Computed values

1. RuO$_{2}$ (space group Pa$\bar{3}$), no spin: DFT-r2SCAN shear modulus G 164 GPa, Young's modulus (Y) 418 GPa
2. Sr$_{2}$Ag$_{2}$BiAs (space group Pmmn), (0 1 1) slab: r2SCAN+rVV10 work function 3.50 eV
3. Ca3Fe4V6O24 (space group P-1): a test of r2SCAN+U's magnetic order (no splitting calculated) average altermagnetic spin splitting (HSE06) 0.000 eV
4. HgZnSn$_{2}$Sb$_{4}$ (space group I$\bar{4}$), temperature: 300: Boltzmann equation in PET-MAD, on a structure that the potential relaxed and DFT didn't mean relative phonon linewidth at 300 K (BTE, machine-learning potential) 1.43 %, proportion of lattice thermal conductivity due to interband phonon tunnelling at 300 K (Boltzmann transport, machine-learned interatomic potential) 1.78 %, four-phonon scattering fraction for heat-carrying phonons at 300 K (BTE, MLIP) 15.5 %, phonon MFP at 50% of cumulative κ$_{L}$ at 300 K from the Boltzmann transport equation with an MLIP 136.3 nm
5. AcAgS$_{2}$ (space group R$\bar{3}$m): DFT-HSE06 calculated E$_{gap}$ 3.84 eV
6. Ca$_{3}$Hf$_{2}$Ge (space group Pm): DFT-r2SCAN (remark: the magnetic order is undecided) highest magnetic moment on any atom 0.41 Bohr magnetons, spontaneous magnetization 0.02 T, absolute value of the spin polarization at E$_{F}$ 10 %
7. Ba$_{2}$BiCoO$_{5}$ (space group Pbcm): r2SCAN+U ΔE$_{f}$ -2.09 eV/atom
8. NiB (space group Cmcm): DFT-r2SCAN total magnetic moment per atom 0.00 Bohr magnetons per atom
9. BaSnF6 (space group F-43m): DFT-r2SCAN total magnetic moment per atom 0.00 Bohr magnetons per atom
10. SrMn$_{2}$Co$_{2}$AlGe$_{2}$Si (space group P4mm): DFT-r2SCAN highest magnetic moment on any atom 3.49 Bohr magnetons, spontaneous magnetization 0.08 T, absolute value of the spin polarization at E$_{F}$ 9 %, min(E$_{non}$-FM) − E$_{FM}$ -11.6 meV per magnetic atom
11. P$_{2}$O$_{5}$ (space group P2$_{1}$/m): r2SCAN+rVV10 theoretical density 2.86 g cm⁻³, cohesive energy E$_{c}$ 5.18 eV/atom; vs observed: P2O5 (amorphous): density 2.387 g/cm³; P4O10 (phase not stated): cohesive energy 6734.3 kJ/mol, or 4.9855 eV per atom (enthalpy of atomisation at 298.15 K)
12. YScHfSe5 (space group C2): r2SCAN+rVV10 atomic volume 26.4 Å^3/atom
13. Rh$_{2}$WO$_{6}$ (space group P4$_{2}$/mnm): DFT-HSE06 calculated E$_{gap}$ 1.21 eV
14. NbRh$_{4}$Si$_{2}$ (space group P4$_{2}$/mnm): DFT-r2SCAN ΔE$_{f}$ -0.56 eV/atom
15. ZnMn$_{3}$O$_{4}$ (space group I$\bar{4}$2m): r2SCAN+U ΔE$_{f}$ -1.89 eV/atom
16. Co$_{3}$Si (space group P6$_{3}$/mmc), double counting: fixed, bands: pbesol, kelvin: 600: PBEsol+DMFT at 600 K with a fixed double counting, paramagnetic charge gap of the paramagnetic DMFT solution 0.0 eV, effective mass enhancement from dynamical mean-field theory 1.65, DMFT-calculated electronic heat capacity coefficient per f.u. 23.6 mJ/(mol K²), maximum persistent local magnetic moment along one axis in the paramagnetic state (DMFT) 0.36 Bohr magnetons, highest DMFT-calculated instantaneous local moment along the quantization axis 1.46 Bohr magnetons; vs observed: Co3Si (phase not stated): band gap 0 eV (metallic, no gap)
17. ordered FeSn$_{0.5}$Ge$_{0.5}$ (space group P6/mmm): DFT-r2SCAN atomic volume 16.7 Å^3/atom
18. MnFe$_{6}$In$_{3}$GaTiO$_{18}$ (space group P3), (10$\bar{1}$4) slab: r2SCAN+U E$_{surf}$ 1.38 J/m²
19. ZrGe (space group Cmcm), no spin: DFT-r2SCAN theoretical density 7.25 g cm⁻³, cohesive energy E$_{c}$ 5.65 eV/atom, N(E$_{F}$) 0.293 per eV per atom
20. Mo$_{4}$C (space group P4/mmm): DFT-r2SCAN atomic volume 13.8 Å^3/atom
21. Y2CoTi2N5 (space group P-1): DFT-r2SCAN ΔE$_{f}$ -1.56 eV/atom
22. Ni$_{6}$SiO$_{8}$ (space group Fm$\bar{3}$m): r2SCAN+U ΔE$_{f}$ -1.60 eV/atom
23. RaAg2Au4 (space group Pnnm): DFT-r2SCAN atomic volume 22.4 Å^3/atom
24. Ti2Mo3Al5 (space group Pmmm): DFT-r2SCAN total magnetic moment per atom 0.00 Bohr magnetons per atom
25. ScSbSe$_{2}$ (space group R$\bar{3}$m): r2SCAN+rVV10 atomic volume 26.4 Å^3/atom
26. YCu$_{2}$O$_{4}$ (space group C2/c): r2SCAN+U maximal altermagnetic spin-splitting energy 0.15 eV, average altermagnetic spin splitting 0.032 eV, energy by which the lowest altermagnetic ordering is favored over its best non-AM competitor 1.5 meV per magnetic atom
27. WSiC$_{2}$ (space group P6$_{3}$/mmc): DFT-r2SCAN calculated E$_{gap}$ 0.00 eV
28. ZnCrTiSe$_{3}$S (space group P4/nmm): r2SCAN+rVV10 total magnetic moment per atom 0.00 Bohr magnetons per atom
29. CaMnAl$_{2}$O$_{6}$ (space group P2$_{1}$): r2SCAN+U ΔE$_{f}$ -2.97 eV/atom
30. Y$_{3}$Sc$_{5}$Ni$_{8}$ (space group Pm$\bar{3}$m): DFT-r2SCAN total magnetic moment per atom 0.00 Bohr magnetons per atom
31. Ta3C2 (space group R-3m): DFT-r2SCAN shear modulus G 178 GPa, Young's modulus (Y) 444 GPa
32. SnVF$_{4}$ (space group C2/m): r2SCAN+U+rVV10 theoretical density 4.21 g cm⁻³, energy relative to competing phases 119 meV atom⁻¹, N(E$_{F}$) 0.21 per eV per atom